Calculated properties

Compound	Case	Functional	Remark	Phonon thermal conductivity at 300 K with mean free paths limited to 20 nm by boundary scattering [W/(m·K)]	Phonon thermal conductivity at 300 K with mean free paths limited to 100 nm by boundary scattering [W/(m·K)]	Phonon thermal conductivity at 300 K with mean free paths limited to 1000 nm by boundary scattering [W/(m·K)]
4H-SiC	palladium atom occupying a carbon lattice site, 4H polytype, C(h) site, q = +2, no phonon-carrier scattering, defect concentration 1×10²⁰ cm⁻³, directionally averaged	r2SCAN + T-matrix and Boltzmann transport	this method missed its lab check on dopants that give free carriers; the defect's scattering is probably a little low	25.0	55.6	99.3